DFT results

Within r2SCAN+rVV10, C₁₇H₁₆O₅ (P-1) is found to have a number of electrons in occupied 2p states per C atom of 2.7, a carbon 2p band centre (filled states only, valence band top at zero) of -5.45 eV, a number of electrons in occupied 1s states per H atom of 0.7, a hydrogen 1s band centre (filled states only, valence band top at zero) of -5.81 eV, a number of electrons in occupied 2p states per O atom of 4.3 and an oxygen 2p band centre (filled states only, valence band top at zero) of -4.43 eV.
Within r2SCAN+rVV10, Ba₃SbAs (P2₁/c) is found to have a number of electrons in occupied 4s states per As atom of 1.8, an arsenic 4s band centre (filled states only, valence band top at zero) of -8.84 eV, a number of electrons in occupied 4p states per As atom of 5.0 and an arsenic 4p band centre (filled states only, valence band top at zero) of -0.89 eV.
Within r²SCAN, TiFeNiGa (F-43m) is found to have a number of electrons in occupied 3d states per Ti atom of 2.9, a titanium 3d band centre (filled states only, Fermi level at zero) of -2.23 eV, a number of electrons in occupied 3d states per Fe atom of 6.9, an iron 3d band centre (filled states only, Fermi level at zero) of -1.72 eV, a number of electrons in occupied 3d states per Ni atom of 8.8 and a nickel 3d band centre (filled states only, Fermi level at zero) of -2.50 eV.
Within r2SCAN+rVV10, Pr₃Au₃Bi₄ (I-43d) is found to have a number of electrons in occupied 5d states per Pr atom of 2.2, a praseodymium 5d band centre (filled states only, valence band top at zero) of -2.31 eV, a number of electrons in occupied 5d states per Au atom of 9.6, a gold 5d band centre (filled states only, valence band top at zero) of -4.89 eV, a number of electrons in occupied 6s states per Bi atom of 1.7 and a bismuth 6s band centre (filled states only, valence band top at zero) of -10.84 eV.
ScAuGa (P-6m2) was studied in r²SCAN, where its number of electrons in occupied 3d states per Sc atom equals 1.8, its scandium 3d band centre (filled states only, Fermi level at zero) equals -2.23 eV, its number of electrons in occupied 5d states per Au atom equals 9.5, its gold 5d band centre (filled states only, Fermi level at zero) equals -5.31 eV, its number of electrons in occupied 4s states per Ga atom equals 1.3 and its gallium 4s band centre (filled states only, Fermi level at zero) equals -6.88 eV.
KSrPuBr₆ (P-31c) was studied in r2SCAN+U, where its number of electrons in occupied 3p states per K atom equals 6.0, its potassium 3p band centre (filled states only, valence band top at zero) equals -12.74 eV, its number of electrons in occupied 6d states per Pu atom equals 1.9, its number of electrons in occupied 5f states per Pu atom equals 5.2, its plutonium 5f band centre (filled states only, valence band top at zero) equals -0.56 eV and its number of electrons in occupied 4p states per Br atom equals 5.5.
Sc3GaAl (Cmcm) was studied in r²SCAN, where its number of electrons in occupied 3d states per Sc atom equals 1.9, its scandium 3d band centre (filled states only, Fermi level at zero) equals -1.46 eV, its number of electrons in occupied 4s states per Ga atom equals 1.2, its gallium 4s band centre (filled states only, Fermi level at zero) equals -6.63 eV, its number of electrons in occupied 4p states per Ga atom equals 2.5 and its gallium 4p band centre (filled states only, Fermi level at zero) equals -2.51 eV.
CaLa₄Te₅ (I4/mmm) was studied in r2SCAN+rVV10, where its number of electrons in occupied 5d states per La atom equals 2.2, its number of electrons in occupied 4f states per La atom equals 0.2, its lanthanum 4f band centre (filled states only, Fermi level at zero) equals -2.02 eV, its number of electrons in occupied 5s states per Te atom equals 1.6, its tellurium 5s band centre (filled states only, Fermi level at zero) equals -12.23 eV and its number of electrons in occupied 5p states per Te atom equals 4.5.
Er3FeGe3 (Cmcm) was studied in r²SCAN, where its number of electrons in occupied 5d states per Er atom equals 2.2, its erbium 5d band centre (filled states only, Fermi level at zero) equals -2.27 eV, its number of electrons in occupied 3d states per Fe atom equals 6.6, its iron 3d band centre (filled states only, Fermi level at zero) equals -2.63 eV, its number of electrons in occupied 4s states per Ge atom equals 1.3 and its germanium 4s band centre (filled states only, Fermi level at zero) equals -8.91 eV.
Within r²SCAN, Sr₂SnGe₂ (Cmmm) is found to have a number of electrons in occupied 5s states per Sn atom of 1.7, a tin 5s band centre (filled states only, Fermi level at zero) of -6.83 eV, a number of electrons in occupied 5p states per Sn atom of 3.2, a tin 5p band centre (filled states only, Fermi level at zero) of -1.82 eV, a number of electrons in occupied 4s states per Ge atom of 1.5 and a germanium 4s band centre (filled states only, Fermi level at zero) of -8.57 eV.
V2Mn2Ga (I4mm) was studied in r²SCAN, where its number of electrons in occupied 3d states per V atom equals 3.9, its vanadium 3d band centre (filled states only, Fermi level at zero) equals -1.78 eV, its number of electrons in occupied 3d states per Mn atom equals 5.7, its manganese 3d band centre (filled states only, Fermi level at zero) equals -2.64 eV, its number of electrons in occupied 4s states per Ga atom equals 1.2 and its gallium 4s band centre (filled states only, Fermi level at zero) equals -7.15 eV.
C₆H₁₆I₂N₂Pd (C2/c) was studied in r2SCAN+rVV10, where its number of electrons in occupied 2p states per N atom equals 3.1, its nitrogen 2p band centre (filled states only, valence band top at zero) equals -5.40 eV, its number of electrons in occupied 1s states per H atom equals 0.7, its hydrogen 1s band centre (filled states only, valence band top at zero) equals -5.53 eV, its number of electrons in occupied 4d states per Pd atom equals 9.0 and its palladium 4d band centre (filled states only, valence band top at zero) equals -1.62 eV.